Calculated properties

formula; symmetry; theory; ΔEf [eV atom⁻¹]
ordered CaHf₀.₅Zr₀.₅Sb₂; #10; PBEsol; -0.8
Co₂AuCu; #123; r2SCAN-L; 0.2